Computed values

monoclinic HfO2 (space group P21/c), Mg on Hf's site next to Sc on Hf's site | HSE06 hybrid DFT (remark: the host may rearrange around Mg_Hf–Sc_Hf(+2); shallow levels aren't counted) | highest thermodynamically stable charge state: 2 e
4H-SiC (space group P63mc), (V_C + V_C) complex | HSE06 hybrid DFT (remark: shallow levels aren't counted) | highest thermodynamically stable charge state: 4 e | lowest stable q: -2 e